| Crystal | Symmetry | Functional | Remark | Result |
|---|---|---|---|---|
| CaAl2C2 | P-3m1 | DFT (LDA) | - | calculated band gap E_g 0.77 eV |
| PtSnO2 | R-3m | DFT-PBEsol | - | basal-plane ρλ 10.43 10⁻¹⁶ Ω m²; ρ_0λ along c 46.11 10⁻¹⁶ Ω m²; Poisson's ratio ν_H in the Hill approximation 0.412; longitudinal wave speed c_L in a polycrystal 4.021 km/s; polycrystalline transverse sound velocity 1.552 km/s; Debye temperature from elastic wave velocities 215.0 K |
| TaWMo2 | Cmm2 | DFT-r2SCAN | - | B_0 265 GPa |
| RhNiAl2 | #123 | DFT (LDA) | - | electronic density of states near the Fermi level (within about 0.2 eV) 0.419 states/eV per atom; average band velocity magnitude at E_F 4.654 10⁵ m/s |
| ScInAlN3 | #156 | PW91 | doubtful: it includes the strain energy of another functional's geometry | ΔH_f -0.87 eV per atom |
| Sc4SbP3 | Pm-3m | DFT-PBEsol | - | ΔH_f -1.31 eV per atom |
| W3Re2 | R-3m | optB86b-vdW | - | volume per atom 15.5 Å³/atom |
| LiMgPdSb | #216 | DFT-PBEsol | - | min. optical phonon freq. at Γ (imag. as negative) 100.1 cm⁻¹ |